DFT results

At the r2SCAN meta-GGA level, La4Au3Ge [Pmm2] shows a volume of 27.8 Å³/atom.
According to r2SCAN meta-GGA, HfYN$_{2}$ [R-3m] has a volume of 12.9 Å³/atom.
According to r2SCAN+D4, NdOSe [Cmce] has a volume of 19.8 Å³/atom.
According to r2SCAN meta-GGA, AlCo$_{5}$ [P-62m] has a volume of 11.1 Å³/atom.